DFT results

Within HSE, a pair made of a S-on-N substitution and a Ge-on-Al substitution (S(N)–Ge(Al)) in AlN (in its lowest form at each charge) (remark: the pair may not be bound; not checked against measurements) is found to have a relaxation volume (charge +2, Fermi level at the valence band top) of 13.2 Å³, a relaxation volume (charge +2, Fermi level at the conduction band bottom) of 27.2 Å³, a slope of the formation energy with tensile biaxial strain in the (001) plane (charge +2, Fermi level at the valence band top) of -58 meV/%, a slope of the formation energy with tensile strain under uniaxial stress along [100] (charge +2, Fermi level at the valence band top, minimum over orientations) of -21 meV/% and a slope of the formation energy with tensile strain under uniaxial stress along [100] (charge +2, Fermi level at the valence band top, maximum over orientations) of -19 meV/%.